Simulation summary

| crystal | space group | case | method | remark | surface energy [J/m2] |
|---|---|---|---|---|---|
| orthorhombic Pd3Cu2In | Cmmm | (010) slab, 6.2 Å film | DFT-HSE06 | doubtful: it includes the strain energy of another functional's geometry | 1.16 |
| tetragonal W8Ru | I4/mmm | (110) slab, 13.3 Å film | DFT-PBEsol | - | 3.57 |
| monoclinic Mg2V2O7 (magnesium pyrovanadate) | C2/m | (110) slab, 15.1 Å film | DFT-HSE06 | - | 0.51 |
| rhombohedral CuHfNS | R-3m | (11-20) slab, 7.2 Å film | DFT-PBEsol | - | 1.18 |
| orthorhombic Ca2MgPt2 | Immm | (100) slab, 8.6 Å film | HSEsol | doubtful: it includes the strain energy of another functional's geometry | 1.07 |
| V3S4 | C2/m | (110) surface, 6.1 Å film | DFT-r2SCAN | not the ground state; doubtful: it includes the strain energy of another functional's geometry | 0.89 |
| orthorhombic TaRhGe | Pnma | (010) slab, 3.8 Å film | DFT-PBEsol | - | 2.21 |
| monoclinic AuCuNi3Sn2 | Cm | (010) slab, 9.8 Å film | PET-OMat-S (machine-learned potential) | - | 1.05 |
| monoclinic BaS2 (barium disulfide) | C2/c | (010) slab, 7.0 Å film | SCAN | doubtful: it includes the strain energy of another functional's geometry | 0.71 |
| orthorhombic PdSn | Pnma | (110) slab, 5.0 Å film | DFT-HSE06 | doubtful: it includes the strain energy of another functional's geometry | 1.03 |
| orthorhombic CsVSe3 | C222_1 | (110) slab, 12.9 Å film | r2SCAN+SOC | doubtful: it includes the strain energy of another functional's geometry | 0.15 |
| monoclinic NiAgSe3 | C2/m | (010) slab, 11.6 Å film | DFT-PBEsol | - | 0.85 |